{"compound": "CsCl-type RhIn", "space_group": "Pm-3m", "method": "r2SCAN+rVV10", "electronic density of states near the Fermi level (within about 0.2 eV) [states/eV per atom]": 0.580, "average Fermi velocity [10⁵ m/s]": 3.909}
{"compound": "AlCo3CuTi", "space_group": "Amm2, #38", "method": "SOGGA", "electronic density of states near the Fermi level (within about 0.2 eV) [states/eV per atom]": 0.983, "DOS spin polarization near EF [%]": -39.66, "max. atomic spin moment ms [μB]": 0.978}
{"compound": "ordered Hf2TiSi0.5Ge1.5", "space_group": "Amm2, #38", "system": "uniaxially strained by +1.2% along [100]", "method": "DFT-PBEsol", "electronic density of states near the Fermi level (within about 0.2 eV) [states/eV per atom]": 0.877, "E_strained − E_unstrained [meV/atom]": 1.433, "uniaxial normal stress (compression negative) [GPa]": 2.078}
{"compound": "Nb3S4Se2", "space_group": "P3m1, #156", "method": "rSCAN", "electronic density of states near the Fermi level (within about 0.2 eV) [states/eV per atom]": 0.900}
{"compound": "GeSi8C", "space_group": "R3m", "method": "WC", "electronic density of states near the Fermi level (within about 0.2 eV) [states/eV per atom]": 0.072}
{"compound": "CaGaIrSn", "space_group": "Cmc2_1, #36", "system": "at 1 gigapascals", "method": "DFT-HSE06", "electronic density of states near the Fermi level (within about 0.2 eV) [states/eV per atom]": 0.367}
{"compound": "MoSSc2", "space_group": "R-3m, #166", "method": "r2SCAN+SOC", "electronic density of states near the Fermi level (within about 0.2 eV) [states/eV per atom]": 0.704, "max. atomic spin moment ms [μB]": 0.724, "largest magnitude of the atomic orbital moment μL [μB]": 0.016}
{"compound": "ordered In0.5Ga0.5As", "space_group": "R-3m, #166", "system": "+1.5% (11-20) biaxial strain, out-of-plane dimension fixed", "method": "r2SCAN-L", "electronic density of states near the Fermi level (within about 0.2 eV) [states/eV per atom]": 0.584, "average Fermi velocity [10⁵ m/s]": 7.032}
{"compound": "PdCuIn2Bi4", "space_group": "P3m1", "method": "DFT-r2SCAN", "electronic density of states near the Fermi level (within about 0.2 eV) [states/eV per atom]": 0.567}
{"compound": "Hf4Mn", "space_group": "I4/m, #87", "system": "fixed Ta4Mn cell", "method": "DFT (LDA)", "electronic density of states near the Fermi level (within about 0.2 eV) [states/eV per atom]": 0.930}
{"compound": "Se2Ta", "space_group": "R-3m, #166", "system": "(0001)-plane biaxial strain: +1.6%", "method": "DFT (LDA)", "electronic density of states near the Fermi level (within about 0.2 eV) [states/eV per atom]": 0.612, "average Fermi velocity [10⁵ m/s]": 4.450}
{"compound": "CoNi2Ge4", "space_group": "R-3m", "method": "DFT-r2SCAN", "electronic density of states near the Fermi level (within about 0.2 eV) [states/eV per atom]": 0.399}